HSE06 hybrid DFT gives N on Si's site near the interface of nitrided SiO2 on Si(001) (2.6 Å into the Si from interface 1) (remark: one site in one model; includes a wider rearrangement of the stack; this method missed its lab check) a thermodynamic transition level ε(0/-1) relative to the Si valence band maximum of 0.58 eV.